{"compound": "ordered In0.5Ga0.5P0.5As0.5", "space_group": "#160", "system": "In-site Zn, 25% Zn substitution", "method": "PBE+D3", "theoretical largest Eg near the Fermi energy [eV]": 0.316, "theoretical electronic gap between occupied and empty levels [eV]": 0.000}
{"compound": "L12 AuAg3", "space_group": "#221", "method": "PBE", "remark": "doubtful: it includes the strain energy of another functional's geometry", "E_f [eV per atom]": 0.0}
{"compound": "In2Sc2Y4SN7", "space_group": "#107", "system": "middle pair", "method": "PET-OMat-S (machine-learned potential)", "defect pairing energy (negative when pairing is favourable) [eV]": 1.151}
{"compound": "AlAs (110)", "system": "film 4.1 angstroms in thickness", "method": "LAK", "remark": "doubtful: it includes the strain energy of another functional's geometry", "surface energy γ [J m⁻²]": 0.7}
{"compound": "zinc-blende Sn0.5Ge0.5", "system": "Sn-site Al, 1-in-16 replacement", "method": "PBE", "remark": "doubtful", "density of states within about 0.4 eV of the Fermi energy [states/eV per atom]": 0.125}
{"compound": "rock-salt ScN", "space_group": "Fm-3m", "system": "neutral N interstitial, 54-atom cell", "method": "PBE", "density of states within about 0.4 eV of the Fermi energy [states/eV per atom]": 0.084}
{"compound": "AlGaInP3", "space_group": "#156", "method": "rSCAN", "theoretical largest Eg near the Fermi energy [eV]": 1.546, "theoretical electronic gap between occupied and empty levels [eV]": 1.546}
{"compound": "ordered Hf0.5Zr0.5SiO4", "space_group": "#82", "method": "r2SCAN", "volume per atom [Å³/atom]": 10}